Computed values

LAK on r2SCAN geometries predicts that an In atom (bonded to 6 O; to 5 O without the defect; 2.74 Å from the defect) at interstitial H (charge +1; as a hydroxyl; nearest metals In at 2.7 Å, Zn at 2.8 Å, In at 2.8 Å, In at 3.1 Å and In at 3.1 Å) in a-InGaZnO4 cooled at a rate of 270 × 10¹² K/s (remark: such values missed their lab check, which had only other elements; a learned potential made the glass; includes a lasting rearrangement of the glass) has a ¹¹⁵In nuclear quadrupole coupling constant (C_Q) of 246 MHz.
LAK on r2SCAN geometries predicts that an In atom (bonded to 5 O; 3.79 Å from the defect) at an O vacancy holding one H (charge +1; as H on metal; the missing O was bonded to 2 In and 2 Ga; nearest metals Ga at 1.8 Å, Ga at 2.1 Å, In at 2.5 Å, In at 2.5 Å and Zn at 3.2 Å) in amorphous indium gallium zinc oxide with an atomic ratio of In:Ga:Zn = 4:2:3 (remark: such values missed their lab check, which had only other elements; a learned potential made the glass) has a ¹¹⁵In nuclear quadrupole coupling constant (C_Q) of -153 MHz.